DFT results

r²SCAN run on BaCu2Ga (space group P63/mmc) finished: interband ε2 (0.5 eV) = 27, interband ε2 (0.75 eV) = 19, interband ε2 (1 eV) = 20, interband ε2 (1.25 eV) = 18, interband ε2 (1.5 eV) = 14, interband ε2 (2 eV) = 13
r²SCAN run on LaPtP (space group P-6m2) finished: interband ε2 (3 eV) = 12, interband ε2 (5 eV) = 9.0
r²SCAN run on Sc2NSe (space group R-3m) finished: interband ε2 (3 eV) = 4.6, interband ε2 (5 eV) = 9.5
r²SCAN run on Mg5Rh6Zn (space group Immm) finished: interband ε2 (0.5 eV) = 49, interband ε2 (0.75 eV) = 23, interband ε2 (1 eV) = 14, interband ε2 (1.25 eV) = 11, interband ε2 (1.5 eV) = 9.2, interband ε2 (2 eV) = 9.6
r²SCAN run on LaRhCuAl2 (space group P4/nmm) finished: interband ε2 (3 eV) = 9.3, interband ε2 (5 eV) = 7.1
r2SCAN+rVV10 run on CaY2Te3 (space group P-3m1) finished: interband ε2 (0.5 eV) = 3.9, interband ε2 (0.75 eV) = 2.4, interband ε2 (1 eV) = 33, interband ε2 (1.25 eV) = 14, interband ε2 (1.5 eV) = 5.7, interband ε2 (2 eV) = 2.2
r2SCAN+rVV10 run on La4RhPtTe2 (space group P2/m) finished: interband ε2 (3 eV) = 12, interband ε2 (5 eV) = 8.5
r²SCAN run on Pd7CuP2 (space group I4/mmm) finished: interband ε2 (0.5 eV) = 74, interband ε2 (0.75 eV) = 42, interband ε2 (1 eV) = 36, interband ε2 (1.25 eV) = 28, interband ε2 (1.5 eV) = 17, interband ε2 (2 eV) = 15